DFT results

formula & symmetry & system & method & result \\
\hline
trigonal B$_2$NP & P3m1 & - & HSE06@PBE & computed band gap 1.26 eV \\
trigonal Ta$_5$MoN$_6$ & P-31m & - & SevenNet-l3i5 (machine-learned potential) & shear modulus (VRH average) 154.4 GPa; Hill-averaged Young's modulus 403.7 GPa; elastic stiffness coefficient c$_{11}$ 542.2 GPa; elastic stiffness coefficient c$_{12}$ 279.8 GPa; elastic stiffness coefficient c$_{13}$ 179.8 GPa; elastic stiffness coefficient c$_{33}$ 800.5 GPa \\
rhombohedral PbSiCSn & R3m & in the unit cell of GeSiCSn & SCAN & electronic DOS in a window of about ±0.2 eV centered on the Fermi energy 0.325 states/eV per atom; average electron speed at the Fermi level 9.379 10⁵ m/s \\
rhombohedral GaBAs$_2$ & R3m & in the unit cell of GaBP$_2$ & GGA-PBE & min. optical phonon freq. at Γ (imag. as negative) 65.01 1/cm \\
Mg2ZrSnO6 & P4/mmm & - & SevenNet-l3i5 (machine-learned potential) & enthalpy of formation -1.95 eV/atom \\
cubic In$_4$PAs$_3$ & P-43m & - & PET-OMAD-S (machine-learned potential) & min. optical phonon freq. at Γ (imag. as negative) 51.59 1/cm \\
alpha-Sr3P2O8 & R-3m & - & r²SCAN & electron effective mass m* 0.46 m_0 \\
orthorhombic AgLi$_2$F$_3$ & Immm & under 4.5 GPa & HSE06+D3(BJ) & computed E$_g$^dir 4.666 eV \\
trigonal GeSi$_3$O$_8$ & P3 & - & LDA & m$_h$* (harmonic average over directions) 1.787 m_0 \\
Pb2SbNbO6 & Amm2 & - & HSE06@PBE & computed band gap 2.97 eV \\
monoclinic WMo$_3$Se$_3$S$_3$Te$_2$ & Pm & +3% isotropic strain within the (001) plane & PBE+D3(BJ) & computed E$_g$^dir 0.482 eV \\
vanadium disulfide (VS$_2$) & - & two-dimensional crystal & GGA-PBEsol & length of lattice vector a 3.127 Å; nearest-neighbor distance averaged over all atoms 2.331 Å; thickness excluding van der Waals radii 2.949 Å \\